{"formula": "freestanding (-111)-oriented monoclinic HfO2 (P21/c) thin film with a thickness of 5 cation layers", "case": "with 6 H2O taken up on each face per 44 Å² cell", "xc": "r2SCAN+rVV10", "remark": "not checked against measurements", "mean cation Bader charge in cation layer 1 (counted from the surface, mean of both faces) [e]": 2.66, "mean cation Bader charge in cation layer 2 (counted from the surface, mean of both faces) [e]": 2.65, "mean cation Bader charge in cation layer 3 (counted from the surface, mean of both faces) [e]": 2.66}
{"formula": "freestanding (010)-oriented monoclinic ZrO2 (P21/c) thin film with a thickness of 7 cation layers", "case": "bare", "xc": "r2SCAN+rVV10", "remark": "not checked against measurements", "mean cation Bader charge in cation layer 1 (counted from the surface, mean of both faces) [e]": 2.62, "mean cation Bader charge in cation layer 2 (counted from the surface, mean of both faces) [e]": 2.66, "mean cation Bader charge in cation layer 3 (counted from the surface, mean of both faces) [e]": 2.67, "mean cation Bader charge in cation layer 4 (counted from the surface, mean of both faces) [e]": 2.67}